compound & symmetry & theory & result \\
\hline
CaCu3Ge4O12 & Im-3 & DFT (r2SCAN) & average QTAIM atomic volume of Ca 10.4 Å3; average QTAIM atomic volume of Cu 9.1 Å3; average QTAIM atomic volume of Ge 6.0 Å3; average QTAIM atomic volume of O 10.5 Å3 \\
ordered Hf0.5Zr1.5Si & Fmm2, #42 & DFT (r2SCAN) & average QTAIM atomic volume of Hf 19.6 Å3; average QTAIM atomic volume of Zr 17.5 Å3; average QTAIM atomic volume of Si 21.4 Å3 \\